[PBEsol] ordered Sc0.5Ga0.5N(11-20) surface (space group P3m1), 5.1 Å film: calculated lowest direct band-gap energy E_dir = 1.591 eV
[HSE06@PBE] zirconium oxysulfide(001) surface (space group P213), 8.5 Å film: calculated lowest direct band-gap energy E_dir = 3.435 eV